Nb2VSe4(0 1 0) surface (C2/m, monoclinic), 8.6 Å film / HSE (remark: not the ground state) / density of states within about 0.2 eV of the Fermi level 0.124 states/eV per atom / spin polarisation near the Fermi level 93.58 % / largest spin moment on one atom 2.524 μB
PtNi2Si4(11-20) surface (R-3m, rhombohedral), 9.2 Å film / HSE (remark: doubtful) / density of states within about 0.2 eV of the Fermi level 0.222 states/eV per atom
VCo6Ge6(10-11) surface (P6/mmm, hexagonal), 3.7 Å film / GGA-PBEsol / density of states within about 0.2 eV of the Fermi level 1.222 states/eV per atom / spin polarisation near the Fermi level -19.37 % / largest spin moment on one atom 1.782 μB
ScV2B6 (P6/mmm), (10-10) surface, 4.5 Å film / HSE / density of states within about 0.2 eV of the Fermi level 0.359 states/eV per atom
Ba2MgAu, (110) thin film, about 8 Å thick (on the ordered crystal's own axes), with Cu for the outermost Au / GGA-PBEsol / density of states within about 0.2 eV of the Fermi level 1.134 states/eV per atom
Pt4Pd5Zn (Pmmm, orthorhombic) / HSE / density of states within about 0.2 eV of the Fermi level 0.947 states/eV per atom
EuAl2Ge2 (P-3m1, trigonal) / HSE12 / density of states within about 0.2 eV of the Fermi level 0.075 states/eV per atom / spin polarisation near the Fermi level 52.48 % / largest spin moment on one atom 6.943 μB
SrY4Se5(1 0 0) surface (C2/m, monoclinic), 11.8 Å film / r²SCAN+SOC / density of states within about 0.2 eV of the Fermi level 0.409 states/eV per atom
CoPt2Ni4 (C2/m, monoclinic) / r²SCAN / density of states within about 0.2 eV of the Fermi level 1.093 states/eV per atom / spin polarisation near the Fermi level -72.95 % / largest spin moment on one atom 2.013 μB
Sc2Mn2CSi2 (I4/mmm, tetragonal) / HSE / density of states within about 0.2 eV of the Fermi level 0.202 states/eV per atom / spin polarisation near the Fermi level 84.04 % / largest spin moment on one atom 3.459 μB
La2RuPd(1 1 0) surface (Fm-3m, cubic), 7.5 Å film / r²SCAN / density of states within about 0.2 eV of the Fermi level 0.766 states/eV per atom
Nb2MnPd(1 1 0) surface (P4/mmm, tetragonal), 6.1 Å film / BLYP (remark: doubtful) / density of states within about 0.2 eV of the Fermi level 0.606 states/eV per atom